Sr4Bi2O (space group I4/mmm), O vacancy | r2SCAN+rVV10 with HSE06 band edges (remark: further charges may be stable; By its imaginary polar vibration the perfect crystal would distort at 0 K, and these numbers are for the undistorted form) | (+1/0) thermodynamic transition level above the valence band edge: 1.12 eV | (+1/0) thermodynamic transition level below the conduction band edge: 0.30 eV
WO<sub>3</sub> (space group P-42<sub>1</sub>m, tetragonal) | DFT-r2SCAN | shortest W–O distance: 1.76 angstrom
Ba<sub>2</sub>Sn (space group Pnma, orthorhombic), Sn interstitial (Sn<sub>i</sub>) | DD-RSH-CAM (remark: further charges may be stable) | (+1/0) thermodynamic transition level above the valence band edge: 0.18 eV | (+1/0) thermodynamic transition level below the conduction band edge: 0.07 eV
(105)-oriented Ba<sub>4</sub>Sn<sub>3</sub>O<sub>10</sub> surface (space group I4/mmm, tetragonal), top layer a half-occupied layer of Ba<sub>2</sub>O, then O | DFT-r2SCAN | surface energy: 1.56 J m⁻²
Al4Sb3As (space group P-43m), As on Al's site | r2SCAN+rVV10 with HSE06 band edges | (+2/+1) thermodynamic transition level above the valence band edge: 0.16 eV | (+2/+1) thermodynamic transition level below the conduction band edge: 1.26 eV | (+1/0) thermodynamic transition level above the valence band edge: 0.61 eV | (+1/0) thermodynamic transition level below the conduction band edge: 0.80 eV
(110)-oriented PaPt<sub>5</sub> surface (space group F-43m, cubic), top layer 2 Pt, then PaPt<sub>3</sub> | DFT-r2SCAN | electron work function: 4.93 eV
V0.875Ge0.125O2 (space group Pmma), random alloy | r2SCAN+U (remark: The cell didn't keep the structure that is given, since the atoms of one kind of site moved 0.10 Å together, so its values are those of a distorted form) | mean magnitude of m<sub>s</sub>(V) inside atomic spheres: 0.83 Bohr magnetons
(100)-oriented La<sub>3</sub>Pt<sub>3</sub>Bi<sub>4</sub> surface (space group I-43d, cubic), top layer Pt (out of LaPt), then 2 Bi and, on the other side, top layer La (out of LaPt), then 2 Bi | r2SCAN+rVV10 | averaged surface energy E<sub>surf</sub>: 1.08 J m⁻² | azimuthally averaged mean surface stress (tensile > 0): 0.3 N/m
(01-12)-oriented Sr<sub>3</sub>YCoO<sub>6</sub> surface (space group R-3c, rhombohedral), top layer a half-occupied layer of Co, then O | r2SCAN+U | Co surface-atom displacement along the outward normal, referenced to the slab center: -0.12 angstrom
(111)-oriented B1 LaBi surface, top layer a half-occupied layer of Bi, then La | r2SCAN+rVV10 | mean of the two principal surface stresses (tension positive): -0.2 N/m
Cr2B (space group I4/mcm), (101) surface, ending in Cr over B | DFT-r2SCAN | Cr surface-atom displacement along the outward normal, referenced to the slab center: -0.17 angstrom
Ba<sub>2</sub>IrO<sub>4</sub> (space group I4/mmm, tetragonal), neutral Ba vacancy (V<sub>Ba</sub>), at the Ba-rich extreme | DFT-r2SCAN | defect formation energy: 5.98 eV